{"compound": "Ge3N4", "space_group": "I-43d", "method": "DFT-PBEsol", "cell length a [Å]": 6.808, "D_calc [g/cm³]": 5.767, "mean nearest-neighbour (NN) spacing [Å]": 1.848, "shortest N nearest-neighbour distance [Å]": 1.848, "distance from N to its farthest first-shell neighbor [Å]": 1.848, "observed": "Ge3N4 (phase not stated): density = 5.25 g/cm³ (300 K)"}